Calculations on the silver palladium platinum oxide AgPdPtO4 (Imma) with r2SCAN yield an O 2p orbital occupancy per atom of 4.9 and an occupied O 2p band centre relative to the VBM of -4.48 eV.